| Compound | Symmetry | System | Theory | Result |
|---|---|---|---|---|
| HgGaO2 | P-1, #2 | - | DFT (r2SCAN) | mass density 9.41 g/cc; energy relative to competing phases 19 meV per atom; cohesive energy 3.63 eV/atom |
| Ca2PdAu | Fm-3m, #225 | - | DFT (r2SCAN) | mass density 7.06 g/cc; energy relative to competing phases 37 meV per atom; cohesive energy 3.67 eV/atom; N(E_F) 0.51 per eV per atom |
| V8O7 | Fm-3m | no spin | DFT (r2SCAN) | mass density 6.22 g/cc; cohesive energy 5.54 eV/atom; N(E_F) 0.698 per eV per atom |
| NiAl3(111) | C2/m, #12 | spin polarization neglected | DFT (r2SCAN) | surface energy per unit area 1.27 J/m2 |